Computed values

When Pd5InP (space group P4/mmm) (constrained to the Ni5InP lattice) is calculated with r²SCAN, the density of states within about 0.2 eV of the Fermi level is 0.103 states/eV per atom.
When IrRu2 (space group Immm) is calculated with PBEsol, the electron-phonon coupling constant λ is 0.568 and the electrons' mean free path at 300 K is 6.160 nm.
We ran LDA on Hg4Zn4Se5S3 (space group P1) and found that its volume is 23 Å³ per atom.
We ran PET-OMat-S (machine-learned potential) on Ni2P (space group Fm-3m) (remark: without LO-TO splitting) and found that its highest zone-center phonon is 351 cm⁻¹.
We ran PBEsol+D3(BJ) on CsSbSTe (space group R3m) and found that its theoretical band gap is 0.9 eV.
When RbRhSe2 (space group R-3m) is calculated with r²SCAN, the electron effective mass is 0.32 electron masses.
When CuInSi2O6 (space group R32) is calculated with r²SCAN, the formation energy is -2.0 eV per atom.
When KCu2SbSe4 (space group I-42m) is calculated with PET-OMat-S (machine-learned potential), the volume is 27 Å³ per atom.
We ran r²SCAN+SOC on C5Ge4Si3 (space group P3m1) and found that its density of states within about 0.4 eV of the Fermi level is 0.144 states/eV per atom.
When LaMnPb (space group P4/nmm) is calculated with WC (remark: not the ground state), the magnetic moment is 1.3 μB per atom.
When Ga2AlBSb4 (space group P3m1) is calculated with PBEsol, the formation energy is 0.1 eV per atom.
We ran HSE06 on LaPdGe2Sn (space group I4mm) (remark: without LO-TO splitting) and found that its highest zone-center phonon is 219 cm⁻¹.
We ran PET-MAD-S 1.6 (machine-learned potential) on SnSi4Ge2C (space group Pm) and found that its transverse speed of sound in a polycrystal is 3.539 km/s and its elastic Debye temperature is 434.1 K.
We ran vdW-DF-cx on Ca2PtGaN (space group P4/mmm) and found that its density of states within about 0.2 eV of the Fermi level is 0.674 states/eV per atom.
We ran r²SCAN on Pb2GeSi7 (space group R3m) (remark: without LO-TO splitting) and found that its highest zone-center phonon is 476 cm⁻¹.
We ran HSE06 on Hf3ZrC (space group Pm-3m) and found that its volume is 19 Å³ per atom.